Simulation summary

2H-MoTe2 [P63/mmc, hexagonal], neutral hydrogen interstitial defect, supercell size: 24 atoms, chemical potential limit: Te-rich
functional: DFT-PBE
remark: doubtful: it includes the strain energy of another functional's geometry
defect formation energy: 0.67 eV

Ge3Si [Imm2], neutral Ge vacancy (next to 4 Ge), 32-atom cell, Ge-rich
functional: SCAN
remark: doubtful: it includes the strain energy of another functional's geometry
defect formation energy: 2.54 eV

MgGeN2 [R-3m, rhombohedral], neutral hydrogen interstitial defect, 28-atom cell, μi = μi(pure element)
functional: DFT-PBE
defect formation energy: 2.54 eV

PbSi2C3 [P63mc, hexagonal], neutral carbon vacancy (next to 4 Si), 36-atom cell, μi = μi(pure element)
functional: DFT-PBEsol
defect formation energy: 3.34 eV

ScSi2NbO8 [I-4m2, tetragonal], neutral antisite niobium on the silicon sublattice (site 1 of 2), 36-atom cell, μi = μi(pure element)
functional: PET-OMat-S (machine-learned potential)
defect formation energy: 2.62 eV

tetragonal BaTiO3, neutral barium vacancy, 30-atom cell, μi = μi(pure element)
functional: AM05
remark: doubtful: it includes the strain energy of another functional's geometry
defect formation energy: 9.35 eV

GdInN2 [R-3m, rhombohedral], neutral indium vacancy, 28-atom cell, μi = μi(pure element)
functional: DFT-PBE
defect formation energy: 4.02 eV

CuGaS2 [R-3m, rhombohedral], neutral copper vacancy, 28-atom cell, μi = μi(pure element)
functional: DFT-PBEsol
defect formation energy: 0.07 eV

LiCl [Immm], neutral Li interstitial, under +1.6% of biaxial strain in the (110) plane, 32-atom cell, Cl-rich
functional: DFT-PBEsol
defect formation energy: 6.60 eV

SnSiC2 [P63mc, hexagonal], neutral antisite silicon on the tin sublattice, 32-atom cell, μi = μi(pure element)
functional: PBE+rVV10L
remark: doubtful: it includes the strain energy of another functional's geometry
defect formation energy: -2.15 eV

Mo2SSe3 [P-3m1, trigonal], neutral native sulfur interstitial, 36-atom cell, μi = μi(pure element)
functional: r2SCAN+rVV10
remark: doubtful: it includes the strain energy of another functional's geometry
defect formation energy: 2.14 eV

HfTi3N4 [R-3m], neutral Ti vacancy (site 2 of 2), 32-atom cell, from the pure elements
functional: DFT-PBEsol
defect formation energy: 3.98 eV

GeSi3 [Pm, monoclinic], neutral silicon vacancy (site 3 of 9), supercell size: 24 atoms, chemical potential limit: Si-rich
functional: PET-OMAD-S (machine-learned potential)
defect formation energy: 2.82 eV

TlAlPAs [P3m1, trigonal], neutral thallium vacancy, 36-atom cell, μi = μi(pure element)
functional: DFT-PBEsol
remark: doubtful
defect formation energy: 0.88 eV

GaAl2PAs2 [P3m1, trigonal], neutral arsenic vacancy (next to 3 Al and 1 Ga), 24-atom cell, μi = μi(pure element)
functional: DFT-PBE
defect formation energy: 3.64 eV

ScGe2SbTe5 [P3m1, trigonal], neutral antisite tellurium on the antimony sublattice, 36-atom cell, μi = μi(pure element)
functional: SevenNet-0 (machine-learned potential)
remark: doubtful: it includes the strain energy of another functional's geometry
defect formation energy: 0.52 eV